- TaNb2Mo3 [Cmm2], (010) surface, 11.4 Å film: r2SCAN work function 4.6 eV
- AlGa₃PAs₃ [Pmm2], substitutional Cd impurity at the Ga site (next to 3 As and 1 P), 1 in 12: PET-OMAD-S (machine-learned potential) energy of substitution 1.0 eV
- SnHgCu₂S₄ [I-42m], substitutional vanadium impurity at the Sn site, 1 in 4: PBEsol energy of substitution -0.8 eV
- Al₄Ga₂N₃As₃ [P3m1]: vdW-DF3-opt1 average DOS within approximately ±0.4 eV of the Fermi level 0.090 states/eV per atom
- (001)-oriented Sn₂RhCa surface [Cmcm], 11.2 Å film: r2SCAN+SOC average DOS within approximately ±0.2 eV of the Fermi level 0.467 states/eV per atom
- In₃Y₁₀Te₃ [P-62m], neutral Te vacancy, 32-atom cell: LDA average DOS within approximately ±0.4 eV of the Fermi level 0.938 states/eV per atom
- Cd5S3Te2 [Cm], Sb substituting for Te, 1 in 6: LDA (remark: doubtful: it includes the strain energy of another functional's geometry) energy of substitution 1.4 eV
- Co₅Ru₂, thin (0001)-oriented layer, about 14 Å thick ({111} on the underlying cubic axes), with Fe for the outermost Ru: r2SCAN average DOS within approximately ±0.2 eV of the Fermi level 1.059 states/eV per atom, near-EF spin polarization -74.97 %, max. atomic spin moment ms 2.974 Bohr magnetons
- 2H-Si, substitutional Mn dopant, 1 in 72: vdW-DF-C09 cell spin magnetic moment 3.013 Bohr magnetons, max. atomic spin moment ms 3.140 Bohr magnetons
- (010)-oriented In₂Pt₃Sb surface [Cmcm], 7.1 Å film: r2SCAN average DOS within approximately ±0.2 eV of the Fermi level 0.311 states/eV per atom
- Co4PdNi [P3m1], (11-20) surface, 7.6 Å film: SOGGA magnetic moment 1.3 μB/atom
- NiRu₂Sc₃ [P4/mmm]: MACE-MPA-0 (machine-learned potential) c44 43.24 GPa, νH 0.305, longitudinal wave velocity of the polycrystalline aggregate 5.572 km s⁻¹, shear sound speed (polycrystalline) 2.951 km s⁻¹, elastic Debye temperature θD 386.2 K
- Zr2Br5Cl [Amm2], Nb substituting for Zr, 1 in 8: PBEsol+DMFT maximum long-time d-shell magnetic moment in the paramagnetic phase 1.951 Bohr magnetons, largest instantaneous d-shell magnetic moment 2.335 Bohr magnetons
- Ga₁₁Ti₅ [P4mm]: HISS average DOS within approximately ±0.4 eV of the Fermi level 0.243 states/eV per atom
- PH4I [P4/nmm], sheet, 2 layers: rVV10 cleavage energy Ecl 0.9 J/m²
- (001)-oriented Te surface [Pm-3m], 9.5 Å film: WC (remark: doubtful) average DOS within approximately ±0.2 eV of the Fermi level 0.717 states/eV per atom
- (001)-oriented Sn₆Ru₄Ca surface [I-42m], 9.8 Å film: r2SCAN mean nearest-neighbour (NN) spacing 2.669 Å, vertical distance between the film's topmost and bottommost nuclei 8.864 Å, smallest interatomic separation 2.593 Å
- Y₈NSe₃S₃ [R-3m], neutral S-on-Se antisite defect, 30-atom cell, from the pure elements: PET-OMat-S (machine-learned potential) E_f -0.5 eV
- Ge₇SbSSe₆Te [P1], far pair: TM (remark: doubtful: it includes the strain energy of another functional's geometry) energy of the pair relative to the two isolated defects -0.094 eV
- w-BN [P63mc], Ni substituting for B, 1 in 36: BEEF-vdW cell spin magnetic moment 3.001 Bohr magnetons, max. atomic spin moment ms 1.631 Bohr magnetons
- Zn₃Co₂Sc₃ [P-62m], neutral Zn self-interstitial, 24-atom cell: WC average DOS within approximately ±0.4 eV of the Fermi level 0.754 states/eV per atom
- Lu₂S₃O [Cm]: r2SCAN+D4 computed electronic band gap 2.6 eV
- (11-20)-oriented ZnCuBa₂ surface [R3m], 8.9 Å film: r2SCAN+SOC average DOS within approximately ±0.2 eV of the Fermi level 0.946 states/eV per atom
- (10-11)-oriented HfMgO₃ surface [R-3], 4.4 Å film: PBEsol EA 1.6 eV
- (010)-oriented PdLa₃Ge₃ surface [Imm2], 10.8 Å film: HSE06 average DOS within approximately ±0.2 eV of the Fermi level 0.716 states/eV per atom
- Ta2VO6 [P42/mnm], Ag substituting for Ta, 1 in 8: HSE06 (remark: not the ground state; doubtful: it includes the strain energy of another functional's geometry) energy of substitution 6.4 eV
- Ni₄Pt [I4/m]: r2SCAN average DOS within approximately ±0.4 eV of the Fermi level 1.125 states/eV per atom, near-EF spin polarization -72.98 %, max. atomic spin moment ms 0.845 Bohr magnetons
- (11-20)-oriented Pt₂La₂SbP surface [P3m1], 4.4 Å film: PBEsol computed electronic band gap 0.3 eV
- Al₂Pd₃Y [P6₃/mmc]: r2SCAN cell length a 4.332 Å, lattice constant c 12.67 Å
- (110)-oriented Zn₂OS surface [I-42d], 3.5 Å film: HSE12 (remark: doubtful: it includes the strain energy of another functional's geometry) specific surface energy 0.4 J/m²
- ZrCo₂Ge₂ [I4/mmm]: r2SCAN E_f -0.4 eV/atom
- Ru₆TiSi₅ [Cmmm]: vdW-DF3-opt1 (remark: doubtful: it includes the strain energy of another functional's geometry) E_f -0.7 eV/atom